First-principles data

Q: What does LAK ΔSCF on r²SCAN geometries give for a Ga atom (with a share of the trapped electrons; neighbours O at 1.84, 1.88 and 1.88 Å; nearest metal In at 2.64 Å; 4.38 Å from the defect) at an O vacancy holding one H (charge -1; as H on metal; the missing O was bonded to 1 In, 1 Ga and 2 Zn; nearest metals Zn at 1.7 Å, Ga at 2.0 Å, Zn at 2.3 Å, In at 2.5 Å and Zn at 3.2 Å) in reduced-density amorphous InGaZnO4 (ρ = 4.75 g cm⁻³) (remark: not checked against measurements; a learned potential made the glass; it may ionize in a larger cell; metals trap two of the electrons, and in HSE06 such forms are almost never as stable as charge +1; without the cell's charged background, about 0.2 eV higher per unit of positive charge)?
A: The Ga 2p core-level binding energy shift relative to the Ga average in the defect-free film is -1.06 eV.